Simulation summary

- magnesium atom replacing rhodium at the Σ3 [1-10](111) symmetric tilt grain boundary in RhAl of CsCl type, A = 0.61 nm² per solute: RPBE (remark: not checked against measurements; the solute relaxes over 1 Å off that site) minimum segregation energy over all sites, relative to a substitutional site in bulk RhAl (negative if bound) -1.33 eV